crystal, space group, system, theory, remark, result
CrIrNi, "P21/m, no. 11", -, PBEsol, -, K0 304 GPa
TiTa2Mo5, "I4/mmm, no. 139", "neutral antisite titanium on the molybdenum sublattice (next to 8 Mo), 32-atom supercell", r2SCAN, -, density of states within about 0.4 eV of the Fermi energy 0.886 states/eV per atom
HfZrSSe3, -, "neutral vacancy on the selenium sublattice (site 1 of 3) in a sheet, 48-atom supercell", HSE06, doubtful, EA 4.78 eV
Pb2ZnO2Cl2, C2/m, -, rev-vdW-DF2, -, heat of formation -1.41 eV per atom
AlPt27Pd4, Pm-3m, -, AM05, -, density of states within about 0.4 eV of the Fermi energy 1.405 states/eV per atom
Hf2IrAl3, P63/mmc, "(10-10) surface, 9.0 Å film", r2SCAN, -, mean nearest-neighbour (NN) spacing 2.704 Å; distance between the top and bottom atomic planes of the slab 7.786 Å; minimum nearest-neighbour distance 2.534 Å
FrMnBr3, "P63/mmc, no. 194", -, TM, not the ground state, maximum site-projected spin moment 4.439 Bohr magnetons
NpB2C, "R-3m, no. 166", "neutral vacancy on the carbon sublattice, pure-element reservoirs, 24-atom supercell", PBEsol, -, ΔEf 1.40 eV
IrRh2Co5, "I4/mmm, no. 139", -, BEEF-vdW, -, calculated band-gap energy 0.00 eV
(100)-oriented Ag4Cu3 surface, "C2/m, no. 12", 9.4 Å slab, r2SCAN, -, calculated band-gap energy 0.00 eV
Cu2Al3, "P-3m1, no. 164", "tantalum substituting for copper, site fraction 1/18", r2SCAN+SOC, -, density of states within about 0.4 eV of the Fermi energy 0.260 states/eV per atom
(110)-oriented YAlSi surface, "I41md, no. 109", 5.7 Å slab, HSE06, -, calculated band-gap energy 0.00 eV
Mg2SeTe, "P3m1, no. 156", -, LDA, doubtful: it includes the strain energy of another functional's geometry, heat of formation -0.97 eV per atom
Cd6S5Se, C222, "neutral Se-on-S antisite (site 2 of 3), 24-atom cell, from the pure elements", HSE06, doubtful: it includes the strain energy of another functional's geometry, ΔEf 0.03 eV
SrIn5, "F-43m, no. 216", "silver substituting for indium (6-fold site), site fraction 1/20", r2SCAN+D3(BJ)-ATM, doubtful, density of states within about 0.4 eV of the Fermi energy 0.454 states/eV per atom
(100)-oriented AlBiO4 surface, "Cmmm, no. 65", 6.5 Å slab, PBEsol, doubtful: the gap is so narrow that the bands may be crossed or inverted, calculated band-gap energy 0.11 eV